DFT results

Task: estimate the transition-state theory on r2SCAN+rVV10 result for the etch step (*O)2Si(OH)2 + HF(g) + HF(g) → (*O)SiF(OH)2 + *OH + HF(g) (HF breaking the Si-O back bond, with a second HF as the proton's relay) on amorphous SiO2 with a surface OH concentration of 4.1 × 10¹⁴ cm⁻² (at a site where one Si atom starts bonded to O at 1.60, O at 1.63, O at 1.64, O at 1.64 Å, 1.45 nm² cell) (remark: this method missed its lab check on barriers; a higher saddle may lie on the way; one patch of a glass that a learned potential made; one site of one small amorphous model; the surface is metastable, as it has a lower form).
Answer: log10 of the rate constant (s⁻¹) from the adsorbed state at 25 °C -10.5, log10 of the rate constant (s⁻¹) from the adsorbed state at 250 °C -1.1 and log10 of the rate constant (s⁻¹) from the adsorbed state at 600 °C 3.8

Q: What does transition-state theory on RPBE//r2SCAN+rVV10 give for the reaction F* + H* → HF(g) (recombinative desorption) at an adatom and the nearest rest atom (Si-F and Si-H) on otherwise clean adatom-terminated Si(111)(2×2) (1.54 nm² cell) (remark: r2SCAN+rVV10 missed its lab check on barriers)?
A: The log k (base 10, s⁻¹), 400 °C is -5.7, the log k (base 10, s⁻¹), 600 °C is -1.3, the log k (base 10, s⁻¹), 800 °C is 1.5 and the log k (base 10, s⁻¹), 1000 °C is 3.4.

Task: estimate the transition-state theory on HSE06-D3(BJ)//r2SCAN+rVV10 result for the reaction PH2C(CH3)3(g) → PHC(CH3)3* + H* (dissociative adsorption) at the two atoms of one dimer (bare Ge and bare Ge) on clean Ge(001)-(2×1) (2.56 nm² cell) (remark: r2SCAN+rVV10 missed its lab check on barriers).
Answer: log10 of the rate constant in s⁻¹ from the adsorbed state at 300 °C 4.8, log10 of the rate constant in s⁻¹ from the adsorbed state at 400 °C 6.0 and log10 of the rate constant in s⁻¹ from the adsorbed state at 500 °C 6.9

Q: What does transition-state theory on r2SCAN+rVV10 give for the etch step (*N)SiF3 + Cl(g) → *N• + SiClF3(g) (Cl• breaking the last Si-N back bond, from the Si side; once the site has reacted with 2 HF) on amorphous Si3N4 with 4.3 F and 4.3 NH per nm² (at a site where one Si atom starts bonded to F at 1.57, F at 1.58, F at 1.58, N at 1.67 Å, 1.16 nm² cell) (remark: this method missed its lab check on barriers; a higher saddle may lie on the way; its edge-sharing tetrahedra may be unusually reactive; one patch of a glass that a learned potential made; one site of one small amorphous model; semilocal DFT tends to lower or remove radicals' barriers; the products lie above the transition state; the surface is metastable, as it has a lower form)?
A: The log10 of the rate constant (s⁻¹) from the adsorbed state at 25 °C is -5.7, the log10 of the rate constant (s⁻¹) from the adsorbed state at 250 °C is 2.2 and the log10 of the rate constant (s⁻¹) from the adsorbed state at 600 °C is 6.4.